Simulation summary

When a B2NP(100) slab (Pmn21) (10.0 Å film) is calculated with GW (G₀W₀@PBEsol), the theoretical band gap is 2.41 eV.
We ran PBEsol on HfMo2Ga2 (P4/mbm) and found that its theoretical band gap is 0.00 eV.